According to r²SCAN ΔSCF on r²SCAN+rVV10 geometries, a surface Hf atom (bonded to 6 O, and to O of the adsorbate; 3.3 Å below the adsorbate-free surface's top heavy atom) beside intact adsorbed EtOH on amorphous HfO2 with 6.7 OH per nm² (coverage 0.84 per nm²) (remark: its lab check passed, but had no case like this; one small patch, and a learned potential made the glass; its calibration, in a metal, may not carry over; less sure for a transition metal in a compound) has a Hf 4f7/2 core-level binding energy (CLBE, from the surface's pre-adsorption vacuum level, aligned to one measured peak) of 20.81 eV.